Simulation summary

## Rb2K2AuBr2Cl [P2/m], +3.6% biaxial strain in (001), no Poisson relaxation
DFT-r2SCAN results
strain energy: 8.544 meV per atom
mean in-plane stress (negative in compression): 0.986 GPa

## Fe5Co3NiPd [Cm], +1.5% [010] uniaxial strain
EAM (force field) results
strain energy: 1.336 meV per atom
axial stress under uniaxial loading (tensile positive): 2.448 GPa